First-principles data

At the r²SCAN+rVV10 level, one-layer-thick MoS2 with 2.9 × 10¹⁴ S atoms/cm² each replaced by 2 O (simulation cell with a 1.40 nm² cross-section parallel to the surface) (remark: a rebuilt layer, which a real surface needn't reach; from a provisional projection; this coverage is unstable against its neighbours, or a lower structure was missed) shows an ICOHP_avg,before of retained Mo–S back bonds for surface Mo that ends up bonded to 1 added O of -3.46 eV and a final-state average ICOHP of the unbroken back bonds to S of surface Mo atoms having 1 added O neighbors of -3.53 eV.